First-principles data

RuAuO₃ (Pmmm, #47) by GGA-PBEsol → density of states within about 0.2 eV of the Fermi level 0.415 states/eV per atom
Sc3Pd2Zn3Si (P-62m) by GGA-PBEsol → volume 16.6 Å³/atom
ZnInGaSe₃Te (P1, #1) by GGA-PBEsol → mean electron effective mass 0.12 m_e
Hf3ZrTi2Au3Cu3 (Cmm2) by GGA-PBEsol (remark: doubtful: it relaxed to a cell whose proportions differ from the given one's by over 8%) → density of states within about 0.4 eV of the Fermi level 0.548 states/eV per atom, shear modulus (Hill average) 64.88 GPa, Young's modulus (Hill average) 169.8 GPa, highest zone-centre vibration of the computed cell 253.6 cm⁻¹, energy of mixing from HfTiAuCu and HfZrAuCu in the P4mm structure 8.909 meV/atom, Poisson's ratio (Hill average) 0.308